First-principles data

GaN, Na_Ga, charge +1, spin 3/2, about C3v symmetry, nucleus: Ga with 4 N at 1.91 to 1.96 Å, 3.35 Å from the atom with the most spin, mean of 3 alike; hybrid DFT (HSE06); nuclear quadrupole coupling constant (NQCC) of gallium-69: -10.7 MHz; electric field gradient asymmetry parameter: 0.06; Voronoi spin population of the atom: -0.003 electrons; PAW-sphere s spin population of the atom: -0.002 electrons; p-projected spin magnetization within the atom's PAW sphere: -0.003 electrons; d-orbital spin population in the atom's PAW sphere: 0.003 electrons